{"compound": "hexagonal perovskite CsVCl3(11-20) surface", "system": "14.4 Å film", "method": "PET-OMat-S+D3(BJ) (machine-learned potential)", "remark": "not the ground state", "specific surface energy [J/m^2]": 0.3}
{"compound": "CsAsH2", "space_group": "Cm", "system": "(010) surface, 11.9 Å film", "method": "hybrid DFT (HSE06)", "specific surface energy [J/m^2]": 0.1}
{"compound": "LaY2In(1 0 0) surface", "space_group": "I-4m2, #119", "system": "9.5 Å film", "method": "hybrid DFT (HSE06)", "remark": "doubtful: it includes the strain energy of another functional's geometry", "specific surface energy [J/m^2]": 0.9}
{"compound": "Y4RhNi(0 1 0) surface", "space_group": "C2/c, #15", "system": "13.1 Å film", "method": "DFT (r2SCAN)", "specific surface energy [J/m^2]": 0.9}
{"compound": "W2RuSe4(1 0 0) surface", "space_group": "P-1, #2", "system": "13.1 Å film", "method": "vdW-DF2", "remark": "doubtful: it includes the strain energy of another functional's geometry", "specific surface energy [J/m^2]": 0.3}
{"compound": "HfPd3Al2(10-10) surface", "space_group": "P-3m1, #164", "system": "3.8 Å film", "method": "DFT (PBEsol)", "specific surface energy [J/m^2]": 1.9}
{"compound": "Cs2SrZn2Se4(0 1 0) surface", "space_group": "C2/m, #12", "system": "8.4 Å film", "method": "hybrid DFT (HSE06)", "specific surface energy [J/m^2]": 0.4}
{"compound": "NaAuO2(1 0 0) surface", "space_group": "Cmcm, #63", "system": "7.2 Å film", "method": "SevenNet-0 (machine-learned potential)", "specific surface energy [J/m^2]": 0.2}
{"compound": "Pt2Ag3(10-11) surface", "space_group": "R-3m, #166", "system": "4.8 Å film", "method": "HSE12s", "remark": "doubtful: it includes the strain energy of another functional's geometry", "specific surface energy [J/m^2]": 1.3}
{"compound": "Mo6Ni7(10-11) surface", "space_group": "R-3m, #166", "system": "4.0 Å film", "method": "DFT (r2SCAN)", "specific surface energy [J/m^2]": 2.8}
{"compound": "Rb2PdI6(1 0 1) surface", "space_group": "I4/m, #87", "system": "12.7 Å film", "method": "DFT (r2SCAN)", "specific surface energy [J/m^2]": 0.1}
{"compound": "K2NiF4-type K2CoF4(0 0 1) surface", "system": "19.6 Å film", "method": "MS-B86bl", "remark": "doubtful: it includes the strain energy of another functional's geometry", "specific surface energy [J/m^2]": 0.1}
{"compound": "SrPdGa2(11-20) surface", "space_group": "R-3m, #166", "system": "10.8 Å film", "method": "SevenNet-0 (machine-learned potential)", "specific surface energy [J/m^2]": 0.7}
{"compound": "Sr2Ca2Bi2S(1 0 0) surface", "space_group": "I4/mmm, #139", "system": "12.9 Å film", "method": "hybrid DFT (HSE06)", "remark": "doubtful: it includes the strain energy of another functional's geometry", "specific surface energy [J/m^2]": 0.6}
{"compound": "Zr6ZnSb2(10-10) surface", "space_group": "P-62m, #189", "system": "13.2 Å film", "method": "MACE-MPA-0 (machine-learned potential)", "specific surface energy [J/m^2]": 1.3}
{"compound": "Mg2LaPt", "space_group": "Cmcm", "system": "(010) surface, 5.2 Å film", "method": "rev-vdW-DF2", "remark": "doubtful: it includes the strain energy of another functional's geometry", "specific surface energy [J/m^2]": 0.9}
{"compound": "SrRh2As2", "space_group": "I4/mmm", "system": "(101) surface, 11.4 Å film", "method": "DFT (PBEsol)", "specific surface energy [J/m^2]": 1.0}
{"compound": "MgLa2Cu2(1 0 1) surface", "space_group": "P4/mbm, #127", "system": "3.5 Å film", "method": "vdW-DF-C09", "remark": "doubtful: it includes the strain energy of another functional's geometry", "specific surface energy [J/m^2]": 1.5}
{"compound": "Pd8SbSe2", "space_group": "C2/m", "system": "(100) surface, 13.9 Å film", "method": "r2SCAN+SOC", "remark": "doubtful: it includes the strain energy of another functional's geometry", "specific surface energy [J/m^2]": 0.6}
{"compound": "K3OBr(1 0 0) surface", "space_group": "P4/mbm, #127", "system": "18.2 Å film", "method": "BLYP", "remark": "doubtful: it includes the strain energy of another functional's geometry", "specific surface energy [J/m^2]": 0.2}
{"compound": "Mg2Sc2Pd(1 1 0) surface", "space_group": "I4/mmm, #139", "system": "4.6 Å film", "method": "optB88-vdW", "remark": "doubtful: it includes the strain energy of another functional's geometry", "specific surface energy [J/m^2]": 1.2}
{"compound": "Cu5Ge(1 0 0) surface", "space_group": "C2/m, #12", "system": "3.8 Å film", "method": "hybrid DFT (HSE06)", "remark": "doubtful: it includes the strain energy of another functional's geometry", "specific surface energy [J/m^2]": 1.4}
{"compound": "MgYAu2", "space_group": "P4/mmm", "system": "(110) surface, 7.2 Å film", "method": "hybrid DFT (HSE06)", "remark": "doubtful: it includes the strain energy of another functional's geometry", "specific surface energy [J/m^2]": 0.9}
{"compound": "SnAs(1 0 0) surface", "space_group": "I4mm, #107", "system": "7.9 Å film", "method": "PET-OMat-S (machine-learned potential)", "specific surface energy [J/m^2]": 0.5}
{"compound": "Mg2NbPd3", "space_group": "P4/mmm", "system": "(101) surface, 14.1 Å film", "method": "OFR2", "remark": "doubtful: it includes the strain energy of another functional's geometry", "specific surface energy [J/m^2]": 1.8}
{"compound": "Ta5Mo4Pt(1 0 1) surface", "space_group": "P4/mmm, #123", "system": "12.6 Å film", "method": "HISS", "remark": "doubtful: it includes the strain energy of another functional's geometry", "specific surface energy [J/m^2]": 3.4}
{"compound": "Ca2LaAg2Ge2(11-20) surface", "space_group": "R-3m, #166", "system": "9.1 Å film", "method": "r2SCAN+SOC", "remark": "doubtful: it includes the strain energy of another functional's geometry", "specific surface energy [J/m^2]": 0.9}
{"compound": "Ti3Ru3Ni2Al2(0 1 0) surface", "space_group": "Amm2, #38", "system": "6.2 Å film", "method": "HSEsol", "remark": "doubtful: it includes the strain energy of another functional's geometry", "specific surface energy [J/m^2]": 2.6}
{"compound": "TiV4Pt5", "space_group": "P4/mmm", "system": "(110) surface, 7.6 Å film", "method": "DFT (PBEsol)", "specific surface energy [J/m^2]": 2.9}
{"compound": "Ti3VCN3(11-20) surface", "space_group": "R3m, #160", "system": "4.4 Å film", "method": "PET-OMAD-S (machine-learned potential)", "specific surface energy [J/m^2]": 3.2}
{"compound": "ordered Rb0.5K0.5C(0 1 0) surface", "space_group": "Pnma, #62", "system": "14.3 Å film", "method": "rev-vdW-DF2", "remark": "doubtful: it includes the strain energy of another functional's geometry", "specific surface energy [J/m^2]": 0.3}
{"compound": "ZnO2(0 0 1) surface", "space_group": "Pa-3, #205", "system": "4.9 Å film", "method": "DFT (PBEsol)", "specific surface energy [J/m^2]": 0.7}